Calculated properties

| Formula | Space group | Theory | Remark | Result |
|---|---|---|---|---|
| AlHBr4 | C2/c | r2SCAN+rVV10 | - | electron effective mass m* 1.70 m0 |
| Ga5Cu2Y | Immm | DFT (r2SCAN) | - | CIE 1976 lightness 87; a* value -2; CIELAB b* 1; CIELAB chroma C* 2 |
| ordered La3BiTe1.5Se0.5 | C2/m | r2SCAN+rVV10 | - | N(EF) 0.43 per eV per atom |
| CuNbGe | I4/mmm | DFT (r2SCAN) | - | plasma frequency ωp 3.15 eV; root-mean-square Fermi velocity 5.01 ×10⁵ m/s; λ × ρ0 25.8 ×10⁻¹⁶ Ω m²; ωp,min 2.82 eV; maximum plasma energy ħω_p 3.30 eV; figure of merit ρλ along the optimal transport axis 22.2 ×10⁻¹⁶ Ω m² |
| C14H28Al4B2Br14N4 | P-1 | r2SCAN+rVV10 | - | mean atomic volume 15.1 Å^3/atom |
| CsH2ClF8 | P-1 | DFT (r2SCAN) | - | principal EFG component Vzz at the Cs site -4.92 ×10²¹ V/m²; EFG asymmetry (Cs) 0.56; unsigned quadrupole coupling constant (QCC) of Cs 0.408 MHz; position of the highest-frequency peak in the cesium NQR spectrum 0.085 MHz; principal EFG component Vzz at the H site 3.94 ×10²¹ V/m²; EFG asymmetry (H) 0.01 |
| MoVSr2O6 | Cmme | r2SCAN+U | - | shortest V–O distance 1.88 angstrom; shortest Mo–O distance 1.97 angstrom; shortest Sr–O distance 2.56 angstrom |
| CuPd6Te | C2/m | DFT (r2SCAN) | - | principal EFG component Vzz at the Cu site 0.91 ×10²¹ V/m²; EFG asymmetry (Cu) 0.29; unsigned quadrupole coupling constant (QCC) of Cu 4.83 MHz; position of the highest-frequency peak in the copper NQR spectrum 2.45 MHz; principal EFG component Vzz at the Te site -6.33 ×10²¹ V/m²; EFG asymmetry (Te) 0.02 |
| RaSr2P2O8 | R-3m | DFT (r2SCAN) | - | energy above the convex hull 29 meV per atom; cohesive energy per atom 5.76 eV per atom; density 5.51 g/cm^3; SOC-corrected formation energy -3.103 eV per atom |
| NbHfSb | Pnma | DFT (r2SCAN) | metallic, and in good metals electrons carry most of the heat | Pugh's ductility index (B/G) 2.20; vl 4.75 km/s; shear wave velocity 2.53 km/s; Debye-averaged speed of sound 2.82 km/s; θD 307 K; minimum lattice thermal conductivity 0.73 W/(m K) |
| Rh2Eu3B2N3 | I4/mmm | DFT (r2SCAN) | - | net spin moment 1.93 Bohr magnetons per atom |
| Ir4ZrSc3 | R-3m | DFT (r2SCAN) | - | real part of the dielectric constant at a wavelength of 633 nm -5.7; imaginary relative permittivity (2nk) at 633 nm 13 |